Simulation summary

According to HSE06, rhombohedral In2Ga2As3P (space group No. 160) has a volume of 25 A^3/atom.